crystal & system & functional & remark & result \\
\hline
monoclinic ZrO2, space group P21/c, with Ce substituted on 12.5% of the cation sublattice & fully relaxed, single Zr28Ce4O64 SQS & r²SCAN+rVV10 & - & mean Born effective charge on Ce atoms 5.51 e; mean Born effective charge on Zr atoms 5.36 e; mean Born effective charge on O atoms -2.69 e \\
tetragonal (P42/nmc) HfO2 with Ce on 6.25% of the cation sites & clamped to the polar phase's (111) plane at +3% biaxial strain, in its own lowest orientation, one quasi-random Hf30Ce2O64 cell & r²SCAN+rVV10 & the tetragonal cell is distorted, and is tetragonal only on average & mean Born effective charge on Ce atoms 5.38 e; mean Born effective charge on Hf atoms 5.20 e; mean Born effective charge on O atoms -2.60 e \\
monoclinic Hf0.5Zr0.5O2, space group P21/c, with Ce substituted on 6.25% of the cation sublattice & in-plane lattice fixed to the polar phase's (111) plane at -1% biaxial strain, most stable orientation of this phase, one Hf15Zr15Ce2O64 special quasirandom structure & r²SCAN+rVV10 & the monoclinic phase is strongly distorted & mean Born effective charge on Ce atoms 5.42 e; mean Born effective charge on Hf atoms 5.27 e; mean Born effective charge on Zr atoms 5.32 e; mean Born effective charge on O atoms -2.65 e \\
monoclinic ZrO2, space group P21/c, with Ce substituted on 6.25% of the cation sublattice & in-plane lattice fixed to the polar phase's (111) plane at +3% biaxial strain, most stable orientation of this phase, one Zr30Ce2O64 special quasirandom structure & r²SCAN+rVV10 & - & mean Born effective charge on Ce atoms 5.60 e; mean Born effective charge on Zr atoms 5.34 e; mean Born effective charge on O atoms -2.68 e \\